Computed values

Within r2SCAN, Ba₂Ir₂Sn₂B (C2/m) is found to have a per-atom electron population of the occupied Ba(5p) states of 6.0, a Ba 5p-band center vs. E_F (occupied states) of -13.71 eV, a per-atom electron population of the occupied Ir(5d) states of 8.1, an Ir 5d-band center vs. E_F (occupied states) of -2.94 eV, a per-atom electron population of the occupied Sn(5s) states of 1.6 and a Sn 5s-band center vs. E_F (occupied states) of -7.46 eV.